Computed values

OH-terminated α-cristobalite SiO2(101) with 4.9 single Si-OH groups per nm², band of the Si-O stretch of O bonded to Ru and Si (mixed with the motion of the slab's own bonds; one mode per cell) at the reacting site after the step O-H* + Ru(EtCp)(dmpd) → O-Ru(dmpd)* + EtCpH (dmpd = 2,4-dimethylpentadienyl), 1.6 nm² surface cell
functional: r²SCAN+rVV10
remark: not checked against measurements; the product may have lower forms
infrared intensity I⊥ (per cell, field perpendicular to the surface plane): 320 km/mol